Computed values

| Formula | Symmetry | Theory | Mean electron mass [m_e] |
|---|---|---|---|
| Mn5 O13 Sr5 | P4/m, #83 | r2SCAN+U | 0.82 |
| CsAgMoBr6 | C2 | r2SCAN+U+rVV10 | 7.40 |
| Ca1 Ga2 Se4 | Cccm, #66 | r2SCAN+rVV10 | 0.38 |
| H1 Lu1 O2 | P2₁/m, #11 | r²SCAN | 0.44 |
| Eu1 Lu1 N7 Si4 | P6₃mc, #186 | r²SCAN | 0.47 |
| Cl8 Fe2 Rh1 | Cm, #8 | r2SCAN+U+rVV10 | 36.00 |
| Br6 In1 Li1 Rb2 | Fm3̄m, #225 | r2SCAN+rVV10 | 0.39 |
| Au2 Te4 Tl2 U1 | C2/m, #12 | r2SCAN+rVV10 | 2.90 |
| SrCuZn2F8 | Cmmm | r²SCAN | 48.00 |
| Cs2ZnNp2S6 | C2/m | r2SCAN+rVV10 | 8.80 |
| Ca1 Mg1 Si1 | P2₁/m, #11 | r²SCAN | 0.24 |
| C₁₄H₁₇N₃ | P1̄, #2 | r2SCAN+rVV10 | 7.50 |
| Al2 Ra1 Se4 | I422, #97 | r2SCAN+rVV10 | 0.31 |
| C₈H₁₈N₄O₆ | P2₁/c, #14 | r2SCAN+rVV10 | 5.10 |
| Fr2PdH6 | Fm-3m | r²SCAN | 1.10 |
| K2MgCdAs2 | P-4m2 | r2SCAN+rVV10 | 0.14 |